Computed values

* amorphous InGaZnO4, Zn atom (bonded to 4 O; 3.01 Å from the defect) at an O vacancy (charge +2; the missing O was bonded to 3 In; nearest metals In at 2.1 Å, In at 2.2 Å, In at 2.2 Å, Zn at 3.0 Å and In at 3.2 Å): DFT (r2SCAN) (remark: not checked against measurements; a learned potential made the glass; without the cell's charged background, about 0.2 eV higher per unit of positive charge; with the core hole its sign may differ) Zn 1s XPS binding energy shift (initial-state approximation) referenced to the mean of all Zn sites in the defect-free film 0.25 eV, initial-state Zn 1s core-level binding energy shift relative to the same atom in the defect-free structure 0.16 eV